According to PET-OMat-S (machine-learned potential), trigonal Al1 C2 V1 in P3m1 has a K_0 of 170 GPa.

At the GW (G₀W₀@PBE) level, rhombohedral Hf1 Li2 O6 Te1 in R3 shows a calculated min. direct gap of 6.029 eV.